Simulation summary

Formula & Space group & Method & Shear modulus [GPa] & Young's modulus [GPa] \\
\hline
Ti₃Fe₃N & Fd3̄m & r²SCAN & 119 & 291 \\
ordered Sn₀.₅Ge₀.₅Te & Pm & r2SCAN+rVV10 & 23 & 57 \\
Sc₂CrMoN₄ & P1 & r²SCAN & 163 & 398 \\
MnNH·NH₃ & P2₁/c & r2SCAN+rVV10 & 16 & 39 \\
antiperovskite Mn₃HgN & - & r²SCAN & 62 & 156 \\
Cu3SnO4 & C2/m & r2SCAN+U+rVV10 & 36 & 98 \\
Li₂Co & R3̄m & r²SCAN & 18 & 48 \\
Hf₂Ti₃Fe₈Sb₃ & Pm3̄m & r²SCAN & 88 & 217 \\
ordered Ta₀.₆Nb₀.₄Ir₃ & R3̄m & r²SCAN & 214 & 531 \\
CsMo2Br6Cl & I41/amd & r2SCAN+U & 11 & 27 \\
LaCo₄Ge₆ & I4̄2m & r²SCAN & 66 & 170 \\
monazite-type calcium selenate & - & r²SCAN & 27 & 70 \\
RbAgNiF₆ & F4̄3m & r2SCAN+U & 42 & 108 \\
HfMoCo₅ZnGa₂ & C2/m & r²SCAN & 87 & 224 \\
LuCuO₃ & P2₁2₁2₁ & r2SCAN+U & 72 & 187 \\
SiB2P2 & I41md & r²SCAN & 139 & 317 \\